DFT results

* ZrIrH7 in C2/m: r²SCAN E_f -0.29 eV atom⁻¹
* BaAg2S2 in I4/mmm: HSEsol E_f -1.02 eV atom⁻¹
* LiLaS2 in R-3m: r²SCAN E_f -2.08 eV atom⁻¹
* NaPd2H2 in R-3m: r²SCAN E_f -0.20 eV atom⁻¹
* GdHBr in R3m: r2SCAN+rVV10 E_f -1.15 eV atom⁻¹
* NaTcF6 in R-3: r²SCAN E_f -2.55 eV atom⁻¹
* TiFe3Co8Al4 in P4/mmm: r²SCAN E_f -0.43 eV atom⁻¹
* Lu6Mn2Fe in P-62m: r²SCAN E_f 0.04 eV atom⁻¹
* SrCuSeF in P4/nmm: r²SCAN E_f -2.26 eV atom⁻¹
* orthorhombic KCaCl3: r2SCAN+rVV10 E_f -2.63 eV atom⁻¹ [observed: formation enthalpy -1244.3 kJ/mol (orthorhombic, 298 K)]
* La12Ni2Pb3 in I4/mmm: r²SCAN E_f -0.37 eV atom⁻¹
* MgGeP2 in I-42d: r²SCAN E_f -0.40 eV atom⁻¹
* NiGaO(AsO4) in C2/c: r²SCAN E_f -1.53 eV atom⁻¹
* RbSbF6 in C2/m: GGA-PBE E_f -2.55 eV atom⁻¹
* MnGeTe3 in Cc: r²SCAN E_f -0.21 eV atom⁻¹
* Fe2ScS4 in C2/m: GGA-PBE E_f -0.89 eV atom⁻¹
* Ba2AuN in Fd-3m: r2SCAN+rVV10 E_f -0.62 eV atom⁻¹
* K3In2Br5 in I4/mmm: r2SCAN+rVV10 E_f -1.46 eV atom⁻¹
* CaGeSi in Cmcm: GGA-PBE E_f -0.25 eV atom⁻¹
* Ti3O4 in Cmcm: r²SCAN E_f -2.99 eV atom⁻¹
* KSrNiSb in Pnma: r²SCAN E_f -0.45 eV atom⁻¹
* MgAs2O6 in P-31m: GGA-PBE E_f -1.57 eV atom⁻¹
* WNiOs in Ama2: r²SCAN E_f 0.01 eV atom⁻¹
* Cs2Cr3ZrO12 in R32: r²SCAN E_f -2.25 eV atom⁻¹
* Ca3Rh8B6 in Fmmm: GGA-PBE E_f -0.63 eV atom⁻¹
* VFeCoBe in P4/nmm: r²SCAN E_f -0.19 eV atom⁻¹
* Nb6Zn7 in R-3m, ISPIN = 1: r²SCAN E_f -0.20 eV atom⁻¹
* Li3AuO4 in Cmmm: r²SCAN E_f -1.19 eV atom⁻¹
* NdTiGe in P4/nmm: GGA-PBE E_f -0.63 eV atom⁻¹
* LiVO2 in P3m1: r2SCAN+U E_f -2.44 eV atom⁻¹
* Ni5Zr3Te6 in Cm: r2SCAN+rVV10 E_f -0.61 eV atom⁻¹
* HfTaSi in Fmmm: r²SCAN E_f -0.70 eV atom⁻¹